Relaxed structures from a DFT study of a Si vacancy near the interface of Hf0.5Zr0.5O2/SiO2 on Si(001)

They can include metastable forms and reference structures, such as a clean host or a free molecule. Learned potentials proposed many of the starting structures, and made any amorphous part.

A periodic cell (H4Hf17O130Si121Zr16, charge -4), relaxed in r2SCAN:
288
Lattice="10.8885 0 0 0 10.8885 0 1.0861 -0.355 38.0228" pbc="T T T"
O 2.808 2.705 0.147
O 8.258 8.073 0.196
Si 4.001 3.811 0.335
Si 9.405 9.224 0.309
Si 1.555 1.7 0.444
Si 1.941 7.013 0.429
Si 7.146 6.933 0.532
Si 4.043 9.351 0.479
Si 7.455 1.746 0.621
Si 9.123 3.531 0.647
Si 0.158 8.097 1.611
Si 2.769 0.02 1.664
Si 5.616 2.7 1.721
Si 8.251 5.343 1.835
Si 2.997 5.434 1.756
Si 5.58 8.151 1.79
Si 8.414 10.847 1.778
Si 0.057 2.723 1.878
Si 1.468 9.491 3.037
Si 4.223 1.287 3.073
Si 1.52 4.125 3.091
Si 9.671 6.762 3.097
Si 6.963 9.511 3.141
Si 9.739 1.251 3.225
Si 6.88 4.05 3.2
Si 4.298 6.769 3.192
Si 2.888 2.712 4.409
Si 2.863 8.182 4.432
Si 8.305 2.647 4.486
Si 0.176 5.459 4.468
Si 8.237 8.081 4.539
Si 0.192 10.794 4.541
Si 5.529 10.769 4.536
Si 5.621 5.422 4.583
Si 6.929 1.291 5.827
Si 1.562 1.356 5.804
Si 4.192 4.073 5.831
Si 9.707 4.054 5.793
Si 1.555 6.798 5.802
Si 9.656 9.454 5.848
Si 4.235 9.317 5.997
Si 6.811 6.787 6.069
Si 5.626 2.735 7.148
Si 2.93 0.016 7.151
Si 0.226 2.746 7.158
Si 8.38 5.425 7.17
Si 3.104 5.67 7.174
Si 0.205 8.149 7.171
Si 8.246 10.778 7.197
Si 4.969 7.512 7.827
Si 1.667 4.211 8.417
Si 9.69 1.332 8.456
Si 4.321 1.368 8.525
Si 7.009 4.08 8.522
Si 9.74 6.805 8.54
Si 6.827 9.344 8.489
Si 1.575 9.542 8.503
Si 5.678 5.671 9.633
Si 3.192 8.228 9.606
Si 11.072 0.007 9.818
Si 8.384 2.716 9.844
Si 2.999 2.847 9.798
Si 0.286 5.476 9.845
Si 5.746 0.032 9.86
Si 8.374 8.21 9.87
Si 1.601 1.425 11.032
Si 4.414 4.244 11.126
Si 1.754 6.893 11.056
Si 9.745 4.114 11.159
Si 7.031 6.808 11.191
Si 4.373 9.57 11.165
Si 9.746 9.553 11.244
Si 7.067 1.381 11.272
Si 2.997 0.125 12.373
Si 11.11 2.687 12.41
Si 3.037 5.567 12.527
Si 11.221 8.195 12.482
Si 5.717 2.814 12.573
Si 8.396 5.487 12.551
Si 5.723 8.205 12.584
Si 8.376 -0.018 12.679
Si 1.599 4.089 13.658
Si 1.71 9.637 13.724
Si 4.332 1.376 13.866
Si 9.83 1.353 13.909
Si 9.822 6.849 13.872
Si 7.06 4.146 14.002
Si 4.307 6.955 14.02
Si 7.045 9.503 14.122
Si 2.68 2.557 15.024
Si 10.997 5.21 15.032
Si 0.607 0.218 15.145
Si 8.775 2.998 15.168
Si 3.333 8.819 15.196
Si 5.142 10.455 15.188
Si 5.909 5.801 15.285
Si 8.311 7.873 15.413
O 1.623 1.428 15.575
O 9.901 4.114 15.655
O 7.141 6.78 15.744
H 0.893 5.819 16.132
O 3.096 3.346 16.394
O 8.235 2.228 16.517
H 5.408 0.01 16.59
O 11.266 10.314 16.579
O 5.173 5.46 16.713
O 2.554 8.713 16.683
O 8.979 8.125 16.915
Si 1.347 9.413 17.536
Si 2.632 3.399 17.939
O 6.522 3.596 17.885
Si 7.902 2.755 18.007
O 10.093 5.95 17.975
O 1.11 4 18.075
Si 5.354 4.69 18.11
Si 9.841 7.543 18.168
O 11.279 8.289 18.212
O 9.264 3.515 18.506
O 2.712 1.926 18.581
O 3.867 4.237 18.613
Si 10.547 4.533 18.637
O 2.024 10.289 18.722
O 7.477 1.551 18.976
O 5.96 5.605 19.303
Si 2.126 0.79 19.562
O 9.047 7.767 19.598
O 0.618 1.289 19.927
O 6.682 10.11 19.966
O 10.77 4.79 20.21
Si 7.564 0.571 20.251
O 9.167 0.276 20.39
Si 6.402 5.231 20.82
O 2.993 0.636 20.907
Si 10.406 1.048 21.062
O 7.853 4.58 21.071
Si 9.233 8.025 21.2
Hf 6.015 8.842 21.318
O 5.319 4.189 21.468
O 6.393 6.701 21.519
O 10.432 8.972 21.524
O 7.145 1.222 21.655
O 3.296 5.77 21.724
Zr 9.757 4.501 21.834
O 10.047 2.44 21.88
O 4.157 8.252 21.863
O 7.899 8.622 22.015
O 9.36 6.631 22.075
O 2.895 3.171 22.218
O 1.571 7.684 22.18
Si 3.94 4.385 22.262
O 10.998 0.293 22.369
Si 3.05 7.208 22.409
O 5.464 10.283 22.58
Hf 3.213 1.078 22.852
Zr 0.706 9.241 23.134
O 11.326 4.816 23.166
O 2.584 9.991 23.271
Zr 7.604 6.673 23.367
Hf 6.633 0.872 23.559
O 4.998 1.992 23.556
O 1.601 1.835 23.758
O 3.881 4.612 23.919
O 6.471 5.049 23.873
Hf 10.451 1.574 23.977
O 8.438 2.003 24.017
O 8.872 4.898 23.952
O 3.365 7.236 24.077
O 5.901 7.645 24.074
Hf 1.882 3.843 24.22
Zr 4.442 9.256 24.184
O 11.485 7.858 24.706
O 10.647 -0.224 24.793
Zr 10.448 6.038 24.783
O 8.746 7.487 24.831
O 6.283 10.175 24.914
O 3.761 0.348 25.015
Zr 7.493 3.627 25.07
Hf 5.058 5.977 25.061
O 10.993 3.118 25.286
O 1.411 5.513 25.494
O 6.606 1.706 25.573
Zr 4.51 2.2 25.774
O 2.669 3.08 25.978
O 5.596 4.095 26.043
Hf 2.154 7.358 26.083
O 3.739 8.769 26.096
O 6.709 6.34 26.376
O 3.759 6.082 26.578
O 8.643 9.768 26.584
O 9.811 6.034 26.667
Zr 6.802 -0.22 26.815
Hf 8.312 7.624 26.844
Hf 10.539 10.475 26.839
O 1.452 0.827 26.942
O 1.256 9.147 26.93
Zr 3.068 10.536 26.938
O 8.017 3.783 26.96
O 9.939 1.512 27.1
Hf 0.926 2.762 27.191
O 4.816 0.805 27.422
O 6.552 8.818 27.656
Zr 6.485 4.932 27.947
O 1.86 6.89 28.109
O 9.954 7.95 28.132
O 7.348 1.14 28.244
O 10.393 3.958 28.272
O 2.215 3.801 28.407
Hf 8.885 2.537 28.451
O 4.839 3.804 28.636
Zr 3.383 5.492 28.579
O 8.031 6.195 28.608
Hf 9.959 5.893 28.826
O 5.212 6.468 28.926
O 10.604 10.367 28.944
O 2.76 9.713 28.959
Zr 11.715 8.538 29.057
Zr 5.599 1.878 29.181
O 0.892 1.899 29.457
O 7.28 3.478 29.453
Hf 5.778 8.365 29.473
O 5.421 10.487 29.766
O 3.705 1.508 29.906
O 11.056 6.958 30.227
Hf 2.355 2.983 30.267
O 9.238 1.9 30.362
O 2.85 5.146 30.474
O 7.377 8.2 30.484
Hf 3.602 10.379 30.584
Zr 10.876 0.514 30.669
O 9.529 4.681 30.827
O 4.404 8.482 30.994
O 0.888 9.381 30.998
O 5.828 2.539 31.325
Zr 7.884 3.253 31.47
O 1.98 0.872 31.684
O 1.032 3.681 31.74
Si 10.559 4.503 32.047
Si 7.7 8.423 32.045
O 3.489 3.383 32.15
O 7.069 4.977 32.164
Hf 11.15 7.878 32.236
O 9.158 7.866 32.321
O 9.871 0.139 32.402
O 2.369 7.235 32.371
O 7.457 9.977 32.401
Si 4.83 2.621 32.602
Zr 2.488 5.186 32.558
O 7.777 1.727 32.739
O 11.204 5.818 32.72
O 3.216 9.855 32.8
O 6.497 7.624 32.886
Si 8.391 0.27 33.028
O 4.271 1.138 32.998
O 4.724 5.97 33.048
Hf 4.041 7.97 33.045
Si 2.759 0.495 33.079
O 9.756 3.6 33.172
Si 6.369 5.966 33.197
O 5.416 3.34 33.953
O 11.162 8.728 34.041
O 1.92 0.794 34.393
O 2.429 5.222 34.529
O 8.234 0.071 34.649
O 7.171 5.837 34.611
Si 9.97 3.441 34.828
O 3.404 7.634 34.919
O 11.497 2.886 35.169
O 9.233 7.459 35.35
O 3.468 2.547 35.428
O 8.778 2.505 35.355
O 9.618 4.911 35.39
Si 1.942 1.952 35.542
Si 5.095 2.807 35.481
Si 10.726 8.143 35.474
O 6.182 1.577 35.608
Si 8.462 6.054 35.59
Si 2.431 6.476 35.555
Si 7.793 1.245 35.671
O 11.805 6.99 35.825
O 5.422 3.785 36.744
O 10.766 9.208 36.729
O 1.845 1.246 36.994
O 2.836 5.893 37.017
O 7.826 5.972 37.078
O 8.129 0.776 37.165
H 10.674 3.565 37.321
H 5.769 9.559 37.278
O 4.027 7.88 38.015

A periodic cell (H4Hf17O130Si121Zr16, charge -4), relaxed in r2SCAN:
288
Lattice="10.8885 0 0 0 10.8885 0 1.0861 -0.355 38.0228" pbc="T T T"
O 2.902 2.682 0.163
O 8.376 8.08 0.226
Si 4.078 3.812 0.315
Si 9.518 9.239 0.297
Si 1.637 1.69 0.444
Si 2.059 7.012 0.403
Si 7.267 6.932 0.537
Si 4.163 9.347 0.469
Si 7.548 1.772 0.593
Si 9.224 3.549 0.639
Si 0.304 8.113 1.582
Si 2.875 0.007 1.66
Si 8.524 -0.01 1.737
Si 5.714 2.736 1.7
Si 3.077 5.423 1.753
Si 5.692 8.149 1.789
Si 0.149 2.732 1.879
Si 8.377 5.355 1.855
Si 4.322 1.315 3.038
Si 1.612 4.114 3.109
Si 9.873 6.758 3.065
Si 1.591 9.482 3.061
Si 7.093 9.534 3.088
Si 9.826 1.262 3.219
Si 6.964 4.08 3.196
Si 4.389 6.763 3.176
Si 2.973 2.692 4.417
Si 8.465 8.132 4.409
Si 8.39 2.677 4.466
Si 0.327 5.462 4.53
Si 2.973 8.139 4.474
Si 0.299 10.803 4.528
Si 5.669 10.824 4.465
Si 5.687 5.434 4.591
Si 1.654 1.319 5.836
Si 7.025 1.324 5.805
Si 4.266 4.046 5.848
Si 9.783 4.061 5.798
Si 7.102 6.834 5.847
Si 9.801 9.456 5.844
Si 1.728 6.765 5.939
Si 4.372 9.409 5.908
Si 8.398 -0.032 7.136
Si 5.683 2.713 7.147
Si 3.005 -0.045 7.213
Si 0.248 2.703 7.156
Si 8.414 5.415 7.171
Si 0.28 8.111 7.216
Si 3.165 5.459 7.376
Si 5.681 7.966 7.364
Si 4.324 1.395 8.547
Si 9.698 1.383 8.484
Si 1.588 4.117 8.487
Si 6.797 4.294 8.478
Si 7.035 9.532 8.501
Si 9.737 6.805 8.559
Si 1.687 9.419 8.575
Si 4.974 6.163 9.2
Si 11.077 -0.037 9.829
Si 8.238 2.816 9.793
Si 5.689 0.019 9.876
Si 2.949 2.813 9.864
Si 11.11 5.452 9.89
Si 3.16 7.977 9.908
Si 8.342 8.186 9.904
Si 6.721 6.847 10.997
Si 1.522 1.418 11.065
Si 4.307 4.36 11.065
Si 9.615 4.129 11.16
Si 1.568 6.863 11.24
Si 4.312 9.562 11.223
Si 6.983 1.431 11.259
Si 9.676 9.575 11.259
Si 2.904 0.123 12.398
Si 11 2.701 12.416
Si 8.159 5.525 12.415
Si 5.588 2.871 12.518
Si 2.924 5.532 12.607
Si 5.672 8.226 12.622
Si 11.057 8.21 12.572
Si 8.292 0.023 12.678
Si 1.468 4.082 13.713
Si 9.591 6.841 13.819
Si 1.619 9.633 13.755
Si 4.237 1.411 13.85
Si 9.748 1.366 13.931
Si 6.941 4.175 13.958
Si 4.221 6.966 14.035
Si 6.971 9.539 14.15
Si 2.585 2.559 15.05
Si 10.815 5.236 14.994
Si 0.527 0.22 15.176
Si 8.646 3.016 15.151
Si 3.26 8.832 15.213
Si 5.055 10.495 15.187
Si 5.81 5.811 15.298
Si 8.199 7.882 15.437
O 1.555 1.415 15.614
O 9.745 4.144 15.657
O 7.016 6.809 15.783
H 0.675 5.937 16.065
O 3.048 3.334 16.408
O 8.09 2.254 16.493
H 5.309 0.057 16.589
O 11.184 10.308 16.601
O 5.094 5.422 16.717
O 2.488 8.723 16.7
O 8.916 8.116 16.916
Si 1.278 9.414 17.556
Si 2.564 3.402 17.949
O 6.431 3.577 17.949
Si 7.821 2.749 18.011
O 1.036 3.998 18.035
O 10.014 5.946 17.987
Si 5.276 4.691 18.135
Si 9.775 7.54 18.178
O 11.217 8.279 18.217
O 9.199 3.5 18.478
O 2.652 1.933 18.597
O 3.783 4.255 18.633
Si 10.479 4.521 18.626
O 1.961 10.293 18.735
O 7.441 1.52 18.964
O 5.897 5.629 19.3
Si 2.073 0.793 19.579
O 8.99 7.783 19.606
O 11.452 1.292 19.934
O 6.636 10.106 19.987
O 10.729 4.76 20.194
Si 7.519 0.569 20.264
O 9.12 0.274 20.413
Si 6.378 5.25 20.809
O 2.945 0.634 20.919
O 7.83 4.595 21.043
Si 10.361 1.047 21.078
Si 9.203 8.039 21.207
Hf 5.986 8.854 21.358
O 5.299 4.207 21.46
O 6.382 6.722 21.505
O 10.412 8.976 21.517
O 7.092 1.23 21.659
O 3.266 5.777 21.699
Zr 9.732 4.499 21.835
O 4.129 8.256 21.838
O 10.011 2.442 21.89
O 7.881 8.641 22.039
O 9.336 6.636 22.067
O 2.895 3.167 22.223
O 1.549 7.692 22.17
Si 3.919 4.402 22.255
O 10.967 0.295 22.377
Si 3.027 7.212 22.396
O 5.373 10.329 22.598
Hf 3.215 1.08 22.859
Zr 0.687 9.242 23.134
O 11.315 4.793 23.159
O 2.568 9.992 23.291
Zr 7.587 6.677 23.366
Hf 6.595 0.882 23.576
O 4.969 2.011 23.598
O 1.603 1.825 23.757
O 3.851 4.652 23.901
O 8.857 4.889 23.929
O 6.449 5.06 23.85
Hf 10.442 1.575 23.992
O 8.425 1.995 24.015
O 3.349 7.251 24.061
O 5.879 7.664 24.052
Hf 1.886 3.834 24.232
Zr 4.416 9.255 24.194
O 11.463 7.845 24.693
O 10.644 -0.23 24.79
Zr 10.435 6.022 24.774
O 8.734 7.462 24.829
O 6.266 10.166 24.91
Zr 7.484 3.633 25.041
O 3.746 0.336 25.066
Hf 5.042 5.984 25.06
O 11 3.115 25.291
O 1.403 5.498 25.48
O 6.608 1.691 25.583
Zr 4.577 2.201 25.923
O 2.698 3.041 25.973
O 5.552 4.094 26.005
Hf 2.128 7.335 26.08
O 3.709 8.757 26.091
O 6.699 6.295 26.349
O 3.733 6.085 26.568
O 8.646 9.731 26.558
O 9.814 6.007 26.659
Hf 8.287 7.561 26.849
Hf 10.526 10.459 26.834
Zr 6.836 10.624 26.815
O 1.462 0.812 26.933
O 8.003 3.744 26.918
O 1.237 9.135 26.919
Zr 3.027 10.485 26.957
O 9.944 1.492 27.073
Hf 0.927 2.755 27.203
O 4.765 0.701 27.446
O 6.562 8.782 27.645
Zr 6.424 4.818 27.943
O 1.825 6.901 28.095
O 9.92 7.923 28.141
O 7.371 1.053 28.251
O 10.362 3.923 28.258
Hf 8.854 2.5 28.414
O 2.173 3.865 28.375
Zr 3.396 5.545 28.607
O 8.012 6.131 28.582
Hf 9.935 5.856 28.828
O 4.713 3.871 28.85
O 5.216 6.486 28.907
O 10.606 10.366 28.936
O 2.744 9.685 28.958
Zr 5.589 1.882 29.131
Zr 11.682 8.516 29.058
O 0.951 1.898 29.433
O 7.275 3.447 29.437
Hf 5.816 8.345 29.487
O 5.42 10.429 29.75
O 3.702 1.475 29.897
Hf 2.421 3.02 30.208
O 11.03 6.947 30.235
O 9.264 1.896 30.334
O 2.777 5.221 30.485
O 7.424 8.18 30.497
Hf 3.615 10.354 30.572
Zr 10.911 0.528 30.653
O 9.551 4.656 30.821
O 4.418 8.441 30.992
O 0.892 9.364 30.992
O 5.87 2.535 31.331
Zr 7.897 3.235 31.45
O 1.996 0.836 31.695
O 1.071 3.644 31.71
Si 10.6 4.468 32.023
O 3.541 3.411 32.099
Si 7.74 8.417 32.056
O 7.126 4.969 32.189
Hf 11.179 7.855 32.225
O 9.913 0.148 32.394
O 2.39 7.234 32.402
O 9.19 7.857 32.363
O 7.499 9.974 32.406
Zr 2.507 5.178 32.544
Si 4.859 2.632 32.585
O 7.82 1.728 32.748
O 11.237 5.787 32.702
O 3.284 9.854 32.805
O 6.536 7.623 32.9
Si 8.436 0.271 33.021
O 4.283 1.169 33.015
Hf 4.081 7.958 33.038
Si 2.792 0.485 33.077
O 4.771 5.963 33.06
O 9.818 3.571 33.168
Si 6.416 5.963 33.209
O 5.44 3.349 33.945
O 11.223 8.712 34.039
O 1.967 0.773 34.41
O 2.462 5.213 34.532
O 8.29 0.075 34.649
O 7.222 5.846 34.633
Si 10.027 3.435 34.815
O 3.458 7.632 34.93
O 11.545 2.868 35.188
O 3.512 2.543 35.449
O 8.829 2.517 35.366
O 9.684 4.91 35.377
O 9.298 7.462 35.376
Si 1.992 1.937 35.546
Si 5.138 2.808 35.465
Si 2.489 6.468 35.547
Si 10.797 8.138 35.471
O 6.232 1.585 35.604
Si 8.531 6.051 35.587
Si 7.843 1.255 35.656
O 11.868 6.988 35.856
O 5.473 3.791 36.73
O 10.849 9.218 36.721
O 1.911 1.238 37.011
O 2.918 5.886 37.01
O 7.932 5.962 37.098
O 8.178 0.792 37.16
H 10.784 3.624 37.33
H 5.897 9.573 37.282
O 4.178 7.853 37.997

A periodic cell (H4Hf17O130Si121Zr16, charge -4), relaxed in r2SCAN:
288
Lattice="10.8885 0 0 0 10.8885 0 1.0861 -0.355 38.0228" pbc="T T T"
O 2.949 8.338 0
O 2.816 2.778 0.159
O 8.275 8.16 0.214
Si 3.995 3.905 0.308
Si 9.427 9.309 0.286
Si 1.56 1.774 0.442
Si 1.959 7.101 0.415
Si 7.165 7.012 0.523
Si 4.057 9.449 0.48
Si 7.463 1.847 0.606
Si 9.135 3.631 0.651
Si 0.186 8.185 1.593
Si 2.792 0.121 1.683
Si 8.444 0.061 1.739
Si 5.628 2.84 1.696
Si 8.257 5.436 1.85
Si 2.991 5.514 1.753
Si 5.592 8.235 1.777
Si 0.068 2.808 1.877
Si 1.496 9.566 3.04
Si 4.226 1.47 3.056
Si 1.516 4.207 3.107
Si 9.711 6.848 3.071
Si 6.99 9.623 3.083
Si 9.747 1.336 3.22
Si 6.871 4.161 3.22
Si 4.304 6.846 3.177
Si 5.59 0.083 4.421
Si 2.877 8.229 4.443
Si 0.219 -0.011 4.523
Si 8.309 2.75 4.475
Si 2.894 2.853 4.478
Si 0.165 5.531 4.48
Si 8.303 8.207 4.46
Si 5.592 5.523 4.619
Si 1.568 1.421 5.817
Si 6.935 1.426 5.828
Si 9.674 4.139 5.822
Si 1.528 6.861 5.829
Si 9.687 9.543 5.824
Si 4.274 9.587 5.808
Si 4.172 4.243 5.969
Si 6.914 6.92 5.957
Si 8.325 0.034 7.139
Si 2.908 0.04 7.17
Si 5.588 2.802 7.193
Si 11.066 2.761 7.159
Si 8.325 5.502 7.218
Si 11.071 8.209 7.172
Si 2.889 5.721 7.384
Si 5.429 8.211 7.367
Si 9.728 1.344 8.492
Si 4.308 1.372 8.546
Si 1.554 4.135 8.495
Si 1.768 9.333 8.485
Si 7.007 9.552 8.505
Si 6.887 4.197 8.577
Si 9.757 6.814 8.56
Si 3.64 7.468 9.199
Si 2.959 2.789 9.848
Si 11.158 10.761 9.766
Si 5.696 0.001 9.898
Si 8.326 2.725 9.863
Si 11.121 5.434 9.918
Si 5.444 5.646 9.908
Si 8.36 8.166 9.885
Si 1.608 1.298 11.042
Si 1.833 6.792 11.008
Si 4.383 9.273 10.982
Si 9.72 4.04 11.2
Si 7.013 6.763 11.243
Si 9.783 9.485 11.235
Si 7.061 1.321 11.286
Si 4.361 4.082 11.292
Si 3.028 -0.102 12.26
Si 11.112 2.583 12.416
Si 0.37 8.083 12.443
Si 8.379 5.402 12.579
Si 2.982 5.469 12.597
Si 5.729 8.169 12.614
Si 8.394 -0.09 12.674
Si 5.711 2.673 12.653
Si 1.567 3.981 13.705
Si 1.716 9.534 13.708
Si 4.293 1.195 13.825
Si 9.825 1.278 13.924
Si 9.826 6.776 13.861
Si 7.038 4.065 14.036
Si 4.301 6.883 14.023
Si 7.059 9.445 14.146
Si 2.669 2.429 15.022
Si 10.972 5.129 15.047
Si 0.602 0.114 15.137
Si 8.761 2.92 15.193
Si 3.332 8.729 15.209
Si 5.14 10.361 15.209
Si 5.903 5.744 15.293
Si 8.324 7.805 15.417
O 1.612 1.316 15.595
O 9.865 4.052 15.68
O 7.151 6.71 15.735
H 0.876 5.756 16.131
O 3.129 3.212 16.383
O 8.234 2.141 16.538
H 5.375 -0.038 16.601
O 11.257 10.197 16.558
O 5.157 5.42 16.715
O 2.56 8.638 16.698
O 8.991 8.049 16.917
Si 1.347 9.335 17.546
Si 2.646 3.315 17.927
O 6.549 3.576 17.859
Si 7.905 2.704 18.02
O 1.124 3.929 18.046
O 10.094 5.878 17.98
Si 5.359 4.644 18.107
Si 9.847 7.471 18.179
O 11.29 8.207 18.224
O 9.283 3.44 18.511
O 2.716 1.856 18.594
O 3.877 4.163 18.593
Si 10.566 4.461 18.636
O 2.005 10.233 18.724
O 7.44 1.527 19
O 5.952 5.565 19.296
Si 2.113 0.73 19.576
O 9.05 7.72 19.599
O 0.604 1.24 19.923
O 6.659 10.085 19.993
O 10.8 4.727 20.203
Si 7.545 0.545 20.275
O 9.149 0.257 20.395
Si 6.405 5.216 20.817
O 2.97 0.586 20.927
Si 10.394 1.022 21.066
O 7.859 4.57 21.061
Si 9.238 8.006 21.198
Hf 6.003 8.834 21.365
O 5.32 4.181 21.47
O 6.397 6.695 21.495
O 10.435 8.961 21.507
O 7.132 1.194 21.678
O 3.287 5.756 21.699
Zr 9.768 4.48 21.828
O 4.14 8.237 21.813
O 10.042 2.419 21.875
O 7.908 8.605 22.02
O 9.373 6.612 22.071
O 2.911 3.146 22.22
O 1.564 7.671 22.17
Si 3.936 4.38 22.257
O 10.99 0.276 22.375
Si 3.045 7.195 22.388
O 5.391 10.309 22.603
Hf 3.23 1.066 22.863
Zr 0.703 9.224 23.131
O 11.332 4.778 23.164
O 2.583 9.972 23.296
Zr 7.606 6.661 23.354
Hf 6.609 0.867 23.586
O 4.988 1.998 23.592
O 1.616 1.815 23.761
O 3.863 4.633 23.904
O 8.872 4.876 23.931
O 6.463 5.054 23.854
Hf 10.455 1.565 23.982
O 8.438 1.99 24.017
O 5.894 7.659 24.029
O 3.368 7.239 24.055
Hf 1.897 3.822 24.239
Zr 4.429 9.245 24.198
O 11.472 7.835 24.693
Zr 10.442 6.013 24.776
O 8.738 7.456 24.823
O 10.648 10.654 24.79
O 6.266 10.158 24.923
Zr 7.495 3.626 25.04
O 3.749 0.337 25.061
Hf 5.049 5.982 25.054
O 11.007 3.104 25.291
O 1.408 5.489 25.486
O 6.618 1.686 25.589
Zr 4.581 2.204 25.921
O 2.702 3.038 25.986
O 5.563 4.097 26.003
Hf 2.131 7.33 26.086
O 3.709 8.753 26.091
O 6.69 6.315 26.35
O 3.739 6.081 26.568
O 8.644 9.737 26.555
O 9.814 6.013 26.659
Hf 8.287 7.572 26.843
Hf 10.524 10.466 26.835
Zr 6.838 10.635 26.824
O 1.457 0.817 26.939
O 8.003 3.757 26.921
O 1.235 9.14 26.917
Zr 3.024 10.489 26.948
O 9.936 1.499 27.08
Hf 0.923 2.759 27.209
O 4.761 0.703 27.446
O 6.559 8.796 27.652
Zr 6.424 4.84 27.937
O 1.822 6.907 28.097
O 9.921 7.934 28.134
O 7.363 1.067 28.261
O 10.358 3.935 28.262
Hf 8.85 2.513 28.42
O 2.169 3.864 28.387
Zr 3.393 5.547 28.613
O 8.009 6.149 28.578
O 4.724 3.897 28.831
Hf 9.931 5.87 28.827
O 5.205 6.507 28.912
O 10.592 10.375 28.937
O 2.734 9.701 28.957
Zr 5.573 1.894 29.125
Zr 11.678 8.53 29.057
O 0.92 1.908 29.436
O 7.263 3.461 29.432
Hf 5.794 8.369 29.486
O 5.402 10.457 29.757
O 3.682 1.503 29.892
Hf 2.383 3.028 30.226
O 11.02 6.967 30.235
O 9.243 1.914 30.343
O 2.761 5.227 30.489
O 7.403 8.214 30.495
Hf 3.595 10.382 30.571
Zr 10.882 0.541 30.658
O 9.525 4.684 30.815
O 4.393 8.47 30.993
O 11.761 9.388 30.994
O 5.837 2.571 31.33
Zr 7.867 3.263 31.448
O 1.973 0.874 31.69
O 1.034 3.67 31.722
Si 10.565 4.501 32.026
O 3.5 3.428 32.113
Si 7.712 8.443 32.057
O 7.088 4.999 32.174
Hf 11.15 7.883 32.226
O 9.882 0.173 32.404
O 2.359 7.261 32.397
O 9.161 7.877 32.359
O 7.472 9.997 32.42
Zr 2.476 5.205 32.55
Si 4.83 2.662 32.586
O 7.786 1.755 32.744
O 11.207 5.817 32.707
O 3.249 9.887 32.802
O 6.5 7.649 32.89
Si 8.404 0.3 33.03
O 4.26 1.194 33.019
Hf 4.048 7.99 33.033
Si 2.764 0.52 33.076
O 4.732 5.992 33.053
O 9.767 3.615 33.169
Si 6.377 5.99 33.196
O 5.404 3.391 33.942
O 11.181 8.757 34.032
O 1.929 0.819 34.401
O 2.427 5.261 34.539
O 7.181 5.874 34.619
O 8.243 0.122 34.66
Si 9.976 3.482 34.816
O 3.42 7.678 34.926
O 11.495 2.916 35.181
O 3.464 2.592 35.439
O 8.777 2.565 35.366
O 9.635 4.956 35.382
O 9.249 7.507 35.363
Si 1.944 1.985 35.536
Si 5.087 2.863 35.464
Si 2.445 6.522 35.547
Si 10.746 8.187 35.463
O 6.179 1.64 35.612
Si 8.479 6.098 35.58
Si 7.79 1.306 35.661
O 11.821 7.041 35.849
O 5.408 3.859 36.721
O 10.782 9.27 36.71
O 1.852 1.295 37.004
O 2.867 5.961 37.02
O 7.857 6.028 37.083
O 8.115 0.857 37.172
H 10.69 3.702 37.338
H 5.785 9.662 37.284
